Calculated properties

C15 Cr2Nb, Cr-site Sb (Sb_Cr), 1 in 16 by PBEsol → average DOS within approximately ±0.4 eV of the Fermi level 1.019 states/eV per atom
Pt2La3 in R-3, La-site Lu (Lu_La) (10-fold site), 1 in 18 by r2SCAN+D3(BJ)-ATM → average DOS within approximately ±0.4 eV of the Fermi level 0.905 states/eV per atom